Simulation summary

TaSiC2 (P3m1) / PET-OMAD-S (machine-learned potential) / elastic constant C44 55.14 GPa
Sr2HfPbO6 (P4/mmm) / PET-OMat-S (machine-learned potential) / elastic constant C44 56.35 GPa
ZrGeO4 (zirconium germanate) (I-4m2) / PET-OMAD-S (machine-learned potential) / elastic constant C44 41.02 GPa / Poisson's ratio (Hill average) 0.360 / longitudinal speed of sound in a polycrystal 7.024 km/s / transverse speed of sound in a polycrystal 3.283 km/s / elastic Debye temperature 475.3 K
InGaAlP3 (P3m1) / PET-OMAD-S (machine-learned potential) / elastic constant C44 31.37 GPa
HfAs (Fm-3m) / r²SCAN / elastic constant C44 39.21 GPa / Poisson's ratio (Hill average) 0.285 / longitudinal speed of sound in a polycrystal 4.620 km/s / transverse speed of sound in a polycrystal 2.535 km/s / elastic Debye temperature 312.1 K
Si3Sn (P-4m2) / MACE-MPA-0 (machine-learned potential) / elastic constant C44 37.12 GPa / Poisson's ratio (Hill average) 0.312 / Vickers hardness (empirical estimate) 4.807 GPa / longitudinal speed of sound in a polycrystal 5.760 km/s / transverse speed of sound in a polycrystal 3.010 km/s / elastic Debye temperature 347.7 K
Ga5PAs4 (R3m) / GFN1-xTB (tight binding) / elastic constant C44 28.05 GPa / Poisson's ratio (Hill average) 0.273 / Vickers hardness (empirical estimate) 4.759 GPa / longitudinal speed of sound in a polycrystal 4.605 km/s / transverse speed of sound in a polycrystal 2.572 km/s / elastic Debye temperature 296.9 K
ScCrInC (P-6m2) / PET-OMat-S (machine-learned potential) / elastic constant C44 53.83 GPa
InBNP (P-6m2) / PET-OMAD-S+D3(BJ) (machine-learned potential) / elastic constant C44 8.79 GPa / Poisson's ratio (Hill average) 0.323
RuNiTi2 (P4/mmm) / PET-OMat-S (machine-learned potential) / elastic constant C44 62.59 GPa / Poisson's ratio (Hill average) 0.347 / longitudinal speed of sound in a polycrystal 5.818 km/s / transverse speed of sound in a polycrystal 2.816 km/s / elastic Debye temperature 389.8 K
CoSnN2 (P3m1) / PET-OMat-S (machine-learned potential) / elastic constant C44 13.28 GPa / Poisson's ratio (Hill average) 0.375 / longitudinal speed of sound in a polycrystal 4.869 km/s / transverse speed of sound in a polycrystal 2.174 km/s / elastic Debye temperature 309.9 K
FePd (iron palladium) (R-3m) / MEAM (force field) / elastic constant C44 30.84 GPa
Ti2Al3C4 (P63/mmc) / PET-MAD-S 1.6 (machine-learned potential) / elastic constant C44 160.4 GPa / Poisson's ratio (Hill average) 0.174 / longitudinal speed of sound in a polycrystal 9.774 km/s / transverse speed of sound in a polycrystal 6.139 km/s / elastic Debye temperature 910.9 K
Pt4As7Sb (R3) / MACE-MPA-0 (machine-learned potential) / elastic constant C44 69.20 GPa / Poisson's ratio (Hill average) 0.289 / longitudinal speed of sound in a polycrystal 4.539 km/s / transverse speed of sound in a polycrystal 2.472 km/s / elastic Debye temperature 307.3 K
InAlAsSb (P3m1) / GGA-PBE (remark: doubtful) / elastic constant C44 20.63 GPa / Poisson's ratio (Hill average) 0.276 / Vickers hardness (empirical estimate) 3.837 GPa / longitudinal speed of sound in a polycrystal 4.188 km/s / transverse speed of sound in a polycrystal 2.329 km/s / elastic Debye temperature 248.5 K
α-chromium / revPBE (remark: doubtful) / elastic constant C44 100.9 GPa / Poisson's ratio (Hill average) 0.284 / longitudinal speed of sound in a polycrystal 7.509 km/s / transverse speed of sound in a polycrystal 4.121 km/s / elastic Debye temperature 602.2 K [measured: C44 99 GPa (bcc, 298 K), Poisson's ratio 0.21 (293 K), longitudinal speed of sound 6850 m/s (A2 (bcc), 323 K), transverse speed of sound 4005 m/s, or 4.005 km/s (293 K), Debye temperature 630 K (calorimetric, low-temperature limit)]